According to PBEsol, Hf solute at the Σ7(21-30)[0001] STGB in hcp Ru (one segregated atom for every 0.61 nm² of boundary) (remark: the same calculation in r2SCAN missed its lab check) has an E_seg at the most favorable segregation site, relative to a substitutional site in bulk Ru (negative if bound) of -2.04 eV.